Simulation summary

ZnHg3TeSe3 [Cm] by PET-OMat-S+D3(BJ) (machine-learned potential) → lowest Γ-point phonon frequency excluding acoustic modes (imaginary reported as negative) 11.68 cm⁻¹
IrSbTe [P2_1/c] by r2SCAN → V/N 23.2 Å³/atom
MoReTe4 [P-6m2] by vdW-DF-cx → spin polarization near the Fermi level 12.44 %, maximum site-projected spin moment 0.349 Bohr magnetons
γ-zirconium monohydride, under biaxial strain of +1.6% in the (001) plane, other dimensions fixed by rSCAN (remark: doubtful) → electronic density of states near the Fermi level (within about 0.2 eV) 0.450 states/eV per atom, ⟨vF⟩ 3.363 10⁵ m/s